We ran PBE on T2-V₅B₂Si and found that its density of states within about 0.4 eV of the Fermi level is 0.455 states/eV per atom.